DFT results

crystal	space group	case	theory	remark	result
(110) orthorhombic Rb2PbO3 surface	Pnma	7.9 Å thick film	HSE06	-	γ_surf 0.31 J/m²
BaMgGa3	-	(100) slab, roughly 14 Å in thickness, outermost Ga sites occupied by In	PBEsol	-	DOS within ~0.2 eV of EF 0.469 states/eV per atom
TiAuAl	I4mm	(110) surface, 8.3 Å film	v2-sregTM	-	WF 4.39 eV
trigonal CsRbCdHgSb2	P3m1	Ga_Hg defect, 1/4 substitution	r²SCAN	doubtful: the moment doesn't fit the electron count, so bands are partly filled on this k-mesh	net magnetic moment of the simulation cell (spin only) 0.778 μ_B; maximum spin magnetic moment on a single atom 0.144 μ_B
NpBr3	P63/m	(0001) surface, 4.4 Å film	PET-OMat-S (machine-learned potential)	-	γ_surf 0.00 J/m²
(11-20) rhombohedral Y2Ga2Se surface	R-3m	6.1 Å thick film	HSE06	-	computed band gap 0.00 eV
Mn	P63/mmc	(0001) surface, 5.9 Å film	PBEsol+DMFT	-	highest long-lived on-site d-electron moment in the paramagnetic (PM) phase 1.190 μ_B; highest instantaneous on-site magnetic moment of the d electrons 2.444 μ_B; quasiparticle mass enhancement factor m*/mb 2.331
(010) orthorhombic Ag3GaAl2 surface	Pmmn	17.5 Å thick film	HSE06	-	WF 4.00 eV
PtGaGe	F-43m	Au substituting for Pt, 1 in 8	r²SCAN	-	a-axis length 5.986 Å; doped-site bond distance d_avg, averaged over the 8 nearest neighbours 2.657 Å; relative change in mean atomic volume 0.876 %
rhombohedral HgZn5Te6	R3	As_Te defect (site 2 of 4), 1/12 substitution	PET-MAD-S 1.6 (machine-learned potential)	-	ΔE_sub 1.16 eV
(100) orthorhombic Cd2ZnSeTe2 surface	Cmc21	13.2 Å thick film	r²SCAN	-	computed band gap 1.86 eV
tetragonal Ti2Fe2Rh2GaAl	P-4m2	Va_Ti^{0} defect (site 2 of 2), 32-atom supercell	PBEsol	doubtful: the moment doesn't fit the electron count, so bands are partly filled on this k-mesh	net magnetic moment of the simulation cell (spin only) 2.889 μ_B; maximum spin magnetic moment on a single atom 1.000 μ_B
monoclinic Lu2Si2O7 (lutetium pyrosilicate)	C2/m	Li_Si defect, 1/6 substitution	AM05	doubtful: it includes the strain energy of another functional's geometry	ΔE_sub 10.39 eV
orthorhombic Zr3Ga5	Cmcm	Ti_Zr defect (9-fold site), 1/12 substitution	r²SCAN	-	DOS within ~0.4 eV of EF 0.359 states/eV per atom
tetragonal YMnPt6	P4/mmm	Cu_Pt defect (next to 4 Mn and 8 Pt), 1/24 substitution	r²SCAN	-	ΔE_sub 0.20 eV
tetragonal Ti4ZnAl11	P4mm	Cd_Al defect (site 4 of 7), 9.09% Cd-doped	rSCAN	-	DOS within ~0.4 eV of EF 0.387 states/eV per atom